Computed values

N2OSi2, Si knock-on, sinoite structure, axes c < b < a, bonded to 3 N and 1 O, 200-atom cell at 0 K, kicked along [0.15 0.22 -1], 48° from pointing at a bonded neighbour, on a line that passes 0.8 Å from the N atom 3.1 Å ahead, one trajectory after a recoil of 61.6 eV
functional: r2SCAN molecular dynamics
displacement of the primary knock-on atom from its lattice site at 3.29 fs: 0.66 angstrom
displacement of the primary knock-on atom from its lattice site at 4.98 fs: 0.98 angstrom
displacement of the primary knock-on atom from its lattice site at 7.36 fs: 1.40 angstrom
displacement of the primary knock-on atom from its lattice site at 11.28 fs: 2.00 angstrom
displacement of the primary knock-on atom from its lattice site at 16.14 fs: 2.33 angstrom
displacement of the primary knock-on atom from its lattice site at 24.57 fs: 2.53 angstrom

Sb2Te3, recoiling Te atom, tetradymite structure, bonded to 3 Sb, 140-atom cell at 0 K, at r2SCAN+rVV10's lattice, kicked along [0.09 0.91 -1 0.08], 16° from pointing at a bonded neighbour, on a line that passes 0.8 Å from the Sb atom 2.9 Å ahead, one trajectory after a recoil of 17.2 eV
functional: r2SCAN molecular dynamics
displacement of the primary knock-on atom from its lattice site at 7.4 fs: 0.38 angstrom
displacement of the primary knock-on atom from its lattice site at 11.89 fs: 0.60 angstrom
displacement of the primary knock-on atom from its lattice site at 16.55 fs: 0.82 angstrom
displacement of the primary knock-on atom from its lattice site at 24.46 fs: 1.15 angstrom
displacement of the primary knock-on atom from its lattice site at 35.33 fs: 1.41 angstrom
displacement of the primary knock-on atom from its lattice site at 53.07 fs: 1.61 angstrom

BN in F-43m, no. 216, N knock-on, bonded to 4 B, 184-atom cell at 0 K, kicked about 3° off [-1-1-1], 3° from pointing at a bonded neighbour, on a line that passes 0.1 Å from the B atom 1.6 Å ahead, one trajectory after a recoil of 97.2 eV
functional: r2SCAN molecular dynamics
displacement of the primary knock-on atom from its lattice site at 25.89 fs: 0.71 angstrom
displacement of the primary knock-on atom from its lattice site at 38.9 fs: 0.53 angstrom
displacement of the primary knock-on atom from its lattice site at 58.43 fs: 0.33 angstrom
displacement of the primary knock-on atom from its lattice site at 86.86 fs: 0.27 angstrom
displacement of the primary knock-on atom from its lattice site at 129.97 fs: 0.07 angstrom
displacement of the primary knock-on atom from its lattice site at 196.2 fs: 0.12 angstrom

GaInO4Zn, O knock-on, layered, Ga/Zn-ordered structure, axes b < a < c, bonded to 1 Ga and 3 In, 182-atom cell at 0 K, kicked along [-1 0.76 0.51], 20° from pointing at a bonded neighbour, on a line that passes 0.8 Å from the In atom 2.1 Å ahead, one trajectory after a recoil of 29.7 eV
functional: r2SCAN molecular dynamics
remark: may be off, as a trajectory didn't conserve energy well
displacement of the primary knock-on atom from its lattice site at 312.67 fs: 4.38 angstrom
displacement of the primary knock-on atom from its lattice site at 470.16 fs: 4.38 angstrom
displacement of the primary knock-on atom from its lattice site at 702.66 fs: 4.28 angstrom